Computed values

Within r2SCAN, harmonic, Ca2AsI (R-3m) (element: Ca) is found to have a square root of the one-axis MSD of calcium atoms at 298 K calculated with the r²SCAN functional of 0.110 Å.